Simulation summary

three-coordinated Si dangling-bond site (all three neighbours O) near the interface of SiO2 on a Si(001) substrate, interface model 2, 2.6 Å into the amorphous SiO2 from interface 1, total charge 0, reaction: among the atoms of Si• + HCl, a step that breaks H-Cl and Si-H and forms Si-H and Si-Cl | RPBE + transition-state theory with a kT/h prefactor (remark: one path at one site in one model; a more direct path may be much lower; not checked against measurements) | log10(kf/s⁻¹) with zero-point energy correction at 125 °C -5.1 | log10(kf/s⁻¹) with zero-point energy correction at 400 °C 2.5 | log10 of the backward rate constant in s⁻¹, including ZPE correction, at 125 °C 5.4 | log10 of the backward rate constant in s⁻¹, including ZPE correction, at 400 °C 8.7
rutile TiO2 (No. 136), nickel-on-titanium substitution (NiTi), with the pure elements as reservoirs | r2SCAN with HSE06 band edges (remark: not checked against measurements) | formation energy ΔEf with the Fermi level at the center of the bandgap 6.95 eV | lowest-formation-energy charge state at midgap -2 e
an antiparallel bilayer of HfSe2 sliding from AbC AcB to AbC BaC stacking, at +4% biaxial strain, sites lettered from the bottom, anions in capitals | HSE06-D3(BJ) on r2SCAN+rVV10 geometries (remark: not checked against measurements) | change in the electrostatic potential step (top vacuum minus bottom vacuum) -48.2 mV | switchable 2D polarisation (half the magnitude of the change in vertical dipole per unit area) 0.213 pC/m
aqueous cleavage of the Si-O bond of Si(OSiH3)2(OH)-OSiH3 (a cluster model of SiO2) by water (helped by acetic acid), 3 further explicit waters, etchant at 1 mol/L, associative path | r2SCAN-D4/SMD//B3LYP-D4 (remark: this method missed its lab check; the change with temperature is unreliable) | log10 of the Eyring rate constant per bond (s⁻¹) at 80 °C and 1 M etchant 0.5
orthorhombic TiSi (No. 62), carbon interstitial defect (C_{i}) | DFT (PBEsol) (remark: not checked against measurements) | defect formation energy relative to the lowest-energy C site at the Ti-rich limit where a native defect becomes spontaneous 1.75 eV | defect formation energy relative to the lowest-energy C site at the Si-rich limit where a native defect becomes spontaneous 0.00 eV | formation energy above that of the most favorable C site, for chemical potentials at the middle of their allowed range 0.08 eV
Σ61 (954)[-111] symmetric tilt grain boundary in bcc W | DFT (r2SCAN) | largest interstitial site radius, taken to the nearest atomic centre rather than the atom's surface 2.06 Å
cubic C (No. 227), nitrogen–nitrogen complex (NC–NC), in its lowest form at each charge | hybrid DFT (HSE06) | relaxation volume of the defect with charge 0 1.3 Å3 | slope of the defect formation energy versus biaxial strain in the (001) plane (tensile positive) for charge state 0 -68 meV/% | strain derivative of the defect formation energy for uniaxial stress along [110] (tensile strain positive), charge state 0, minimum over defect orientations -157 meV/% | strain derivative of the defect formation energy for uniaxial stress along [110] (tensile strain positive), charge state 0, maximum over defect orientations 90 meV/%
clean Co(0001), reaction SiMe2(NMe2)2 → SiMe2(NMe2)* + NMe2* (SiMe2(NMe2)2 = bis(dimethylamino)dimethylsilane), 0.84 nm² cell, gas at 10 Pa | transition-state theory on rev-vdW-DF2//r2SCAN+rVV10 (remark: this method missed its lab check on sticking probabilities; crowded by its periodic images; the product can fall back, so it assumes a further step that takes 1 s; with estimated vibrations) | log10 of the site-normalised net rate (s⁻¹) at 150 °C, parallel reactions not considered -2.6 | log10 of the site-normalised net rate (s⁻¹) at 250 °C, parallel reactions not considered -5.3 | log10 of the site-normalised net rate (s⁻¹) at 350 °C, parallel reactions not considered -7.2 | log10 of the site-normalised net rate (s⁻¹) at 450 °C, parallel reactions not considered -8.5
monoclinic ZrO2 of space group P21/c doped with Gd at a 3.12% cation-site fraction and F at a 1.56% anion-site fraction, stress-free, one quasi-random Zr31GdO63F cell | hybrid DFT (HSE06) (remark: not checked against measurements; 4f levels left out) | calculated bandgap energy (counting any defect levels) 5.34 eV
hydrogenated amorphous silicon carbon nitride (SiCN:H) with 39 at.% H (model composition Si36N22C28H54), reaction Si-N + NH3 → Si-NH2 + H-N of one molecule with one Si-N bond, at one 1.77 Å bond picked for a low transition state, with the attacked Si bonded to 3 N and 1 C, and the leaving N to 3 Si at angles of 118° and 122° to the bond | r2SCAN+rVV10 (remark: barely checked against measurements; the glass is a bond-switching model; probably about 0.2 eV too low, to judge by coupled cluster on molecules) | transition-state energy relative to the gas-phase molecule and pristine glass 0.80 eV | ΔE‡ relative to the molecule's lowest minimum beside the bond 1.20 eV
GaAs(110), with one OH on each top Ga and one H on each top As, etch step *Ga + *AsH2 + HCl(g) → *Ga-Cl + AsH3(g) (HCl turning AsH2 into AsH3; once the site has reacted with 1 HCl), 1.35 nm² cell | rev-vdW-DF2//r2SCAN+rVV10 (remark: not checked against measurements; a surface atom is also pulled from its site; the surface is metastable, as it has a lower form) | reaction energy ΔE = E(separated products) − E(separated reactants) -0.08 eV | energy of reaction from the isolated reactants to the adsorbed products, without desorption 0.00 eV
the gas-phase dissociative ionization e⁻ + Si(OMe)2(OEt) → Si(OMe)(OEt) + OCH3⁺ (rearranged) + 2 e⁻ | ωB97M-V//ωB97X-D3(BJ) (remark: not checked against measurements) | thermochemical threshold at 0 K 9.79 eV